Simulation summary

Crystal, Space group, Case, Theory, V/N [A^3/atom]
BaAl2ZrO6, P4/mmm, at 5 GPa, r²SCAN, 10